Simulation summary

[r²SCAN (CP2K, on a learned potential's structure)] O hopping along Si⁰-Si²⁺-O at a Si(001)/SiO2 interface, model B (entry 30: Si-Si 2.37 Å, Si-O-Si 143°): E_final − E_initial for the jump = 5.77 eV, migration barrier height ΔEm = 5.94 eV